Relaxed structures from a DFT study of Cu on Al's site in InAl3P4 (P-43m)

They can include metastable forms and reference structures, such as a clean host or a free molecule. Learned potentials proposed many of the starting structures, and made any amorphous part.

A periodic cell (Al17CuIn6P24, charge +1, net moment 3 μB), relaxed in DD-RSH-CAM:
48
Lattice="-5.5794 -5.5794 5.5794 -5.5794 5.5794 5.5794 -5.5794 0 -11.1589" pbc="T T T"
P -7.091 1.482 -7.056
Al -8.344 -2.762 -5.583
In -5.545 0.04 -5.631
Al -8.4 2.815 -5.574
In -11.189 -5.536 -5.53
In -11.166 -0.035 -5.544
P -7.007 -1.426 -4.153
P -9.657 -4.084 -4.086
P -9.713 1.453 -4.121
Cu -11.165 -2.796 -2.785
Al -13.973 0.01 -2.756
Al -8.346 0.011 -2.825
Al -2.79 -0.005 -2.791
Al -11.164 2.795 -2.789
P -7.006 -4.124 -1.461
P -9.651 -1.498 -1.503
P -4.118 -1.466 -1.464
P -12.612 1.455 -1.453
P -7.036 1.462 -1.468
P -9.687 4.122 -1.474
Al -8.34 -2.815 0.003
In -11.151 -0.038 -0.042
In -5.59 -0.016 -0.019
Al -8.364 2.789 -0.005
P -12.607 -1.465 1.442
P -9.695 1.434 1.429
P -9.694 -4.119 1.452
P -7.039 -1.453 1.458
P -1.474 -1.45 1.473
P -4.156 1.457 1.462
P -7.039 4.117 1.464
Al -11.15 -2.791 2.785
Al -5.593 -2.794 2.793
Al -13.917 -0.004 2.802
Al -8.37 -0.002 2.789
Al -2.825 -0.004 2.779
Al -11.145 2.786 2.763
Al -5.598 2.789 2.817
P -7.048 -4.121 4.13
P -9.7 -1.455 4.119
P -4.138 -1.469 4.137
P -7.045 1.434 4.149
P -4.154 4.154 4.154
Al -8.399 -2.814 5.577
In -11.148 -0.016 5.592
Al -8.374 2.786 5.586
P -9.707 1.46 7.046
P -7.088 -1.489 7.075

A periodic cell (Al17CuIn6P24, charge +1, net moment 1 μB), relaxed in DD-RSH-CAM:
48
Lattice="-5.5794 -5.5794 5.5794 -5.5794 5.5794 5.5794 -5.5794 0 -11.1589" pbc="T T T"
P -7.061 -1.443 -9.669
P -9.715 -1.481 -7.015
P -7.146 1.473 -7.03
Al -8.31 -2.766 -5.591
In -5.52 0.052 -5.641
Al -8.434 2.806 -5.558
In -11.215 -5.515 -5.509
In -11.157 -0.051 -5.537
P -6.978 -1.417 -4.168
P -9.598 -4.067 -4.075
P -9.727 1.442 -4.105
Cu -11.145 -2.793 -2.796
Al -8.321 0.015 -2.833
Al -2.788 -0.008 -2.786
Al -11.165 2.798 -2.787
P -6.98 -4.135 -1.458
P -9.589 -1.512 -1.516
P -4.119 -1.47 -1.467
P -12.603 1.446 -1.465
P -7.031 1.461 -1.475
P -9.678 4.127 -1.487
In -11.166 -0.072 -0.065
Al -8.308 -2.823 0
In -5.591 -0.008 -0.016
Al -8.362 2.788 -0.015
P -9.679 -4.11 1.449
P -12.614 -1.477 1.436
P -9.693 1.413 1.407
P -7.033 -1.454 1.455
P -4.173 1.456 1.47
P -7.041 4.117 1.462
Al -11.15 -2.795 2.776
Al -5.6 -2.79 2.798
Al -13.887 -0.004 2.801
Al -8.373 -0.016 2.786
Al -2.853 -0.002 2.791
Al -11.136 2.779 2.755
Al -5.611 2.793 2.828
P -7.061 -4.102 4.14
P -9.713 -1.461 4.11
P -7.053 1.422 4.158
P -4.17 4.171 4.171
Al -8.436 -2.805 5.58
In -11.136 -0.013 5.595
Al -8.374 2.793 5.592
P -7.157 -1.462 7.057
P -9.716 1.477 7.052
Al -8.422 0.029 8.398
